* La9ThAl2N5 (lanthanum thorium aluminum nitride) [P4/mmm]: GGA-PBEsol modulus of rigidity 47 GPa, modulus of elasticity 120 GPa
* Mo15N16 [Cm]: r²SCAN modulus of rigidity 191 GPa, modulus of elasticity 478 GPa
* ZnFe2Se4O16 [P-1]: r²SCAN+U modulus of rigidity 14 GPa, modulus of elasticity 36 GPa
* Sr2ZnO3 (strontium zinc oxide) [Immm]: r²SCAN modulus of rigidity 52 GPa, modulus of elasticity 133 GPa
* Hf-Os-Al compound Hf2Os3Al2 [I4/mmm]: r²SCAN modulus of rigidity 141 GPa, modulus of elasticity 351 GPa
* CoRb2Te3O12 [C2/m]: r²SCAN+U modulus of rigidity 29 GPa, modulus of elasticity 74 GPa
* Ti23Te10 (titanium telluride) [C2/m]: GGA-PBEsol modulus of rigidity 51 GPa, modulus of elasticity 129 GPa
* AlBeCaPN4 [P31]: r²SCAN modulus of rigidity 135 GPa, modulus of elasticity 325 GPa
* ordered NiGe0.5Si0.5 [Pmmn]: r²SCAN modulus of rigidity 50 GPa, modulus of elasticity 137 GPa
* MnRh2O4 [Fd-3m]: r²SCAN+U modulus of rigidity 51 GPa, modulus of elasticity 139 GPa
* Pd-Bi compound PdBi2 [I4/mmm]: r²SCAN+rVV10 modulus of rigidity 16.6 GPa, modulus of elasticity 45.7 GPa
* Fe2P-type Pt2Ge [P-62m]: r²SCAN modulus of rigidity 36 GPa, modulus of elasticity 101 GPa
* Ca3(AsO4)2 [C2/c]: r²SCAN modulus of rigidity 43 GPa, modulus of elasticity 112 GPa
* Sr-Cu-Al compound SrCu3Al2 [Cmmm]: r²SCAN modulus of rigidity 44 GPa, modulus of elasticity 112 GPa
* Mg2TiO3 (magnesium titanium oxide) [P-6m2]: r²SCAN modulus of rigidity 146 GPa, modulus of elasticity 349 GPa
* Ce-Pt compound CePt3 [Pm-3m]: GGA-PBEsol modulus of rigidity 76 GPa, modulus of elasticity 203 GPa